DFT results

r2SCAN meta-GGA gives rhombohedral Au₄In₃SbO₈ in R-3m, no. 166 a hole mass (harmonic mean over directions) of 1.581 m_e and an energy of mixing from AuInO2 and AuSbO2 in the R-3m structure of -16.53 meV/atom.
DFT (PBEsol) gives rhombohedral ordered Cs₀.₂Rb₀.₈I in R-3m, no. 166 a hole mass (harmonic mean over directions) of 1.089 m_e.
r2SCAN meta-GGA gives CoFCl in P21/m (remark: doubtful) a hole mass (harmonic mean over directions) of 7.427 m_e.
TPSS gives trigonal Li₂SrSe₂ in P-3m1, no. 164 a hole mass (harmonic mean over directions) of 0.529 m_e.
r2SCAN meta-GGA predicts that tetragonal ordered Cs₀.₇₅Rb₀.₂₅SrSb in I4mm, no. 107 has a hole mass (harmonic mean over directions) of 0.970 m_e, a shear modulus (Hill average) of 7.10 GPa, a Young's modulus (Hill average) of 18.58 GPa, an energy of mixing from RbSrSb and CsSrSb in the P4/nmm structure of 1.311 meV/atom, a Poisson's ratio (Hill average) of 0.309 and a longitudinal speed of sound in a polycrystal of 2.592 km/s.
r²SCAN+D3(BJ) predicts that monoclinic ordered CaAl₀.₅Ga₀.₅AsO in Cm, no. 8 has a hole mass (harmonic mean over directions) of 0.286 m_e.
r2SCAN meta-GGA gives Mg2ZrTiO6 in P21/c a hole mass (harmonic mean over directions) of 0.820 m_e.
r²SCAN+D3(BJ) predicts that rhombohedral SrTl₂O₂ in R-3m, no. 166 has a hole mass (harmonic mean over directions) of 0.688 m_e.
DFT (PBEsol) gives tetragonal Pb₄GeTe₅ in I4, no. 79 (remark: doubtful) a hole mass (harmonic mean over directions) of 0.147 m_e.
r2SCAN meta-GGA predicts that monoclinic ZrSnS₄ in P2₁, no. 4 (remark: doubtful) has a hole mass (harmonic mean over directions) of 1.090 m_e.
r2SCAN meta-GGA gives tetragonal ordered Pb₅MgTe₁.₅Se₃S₁.₅ in I4/mmm, no. 139 a hole mass (harmonic mean over directions) of 0.126 m_e.
DFT-LDA gives orthorhombic ordered Mg₀.₅Zn₀.₅Ag₂SiS₄ in Amm2, no. 38 (remark: doubtful) a hole mass (harmonic mean over directions) of 1.018 m_e.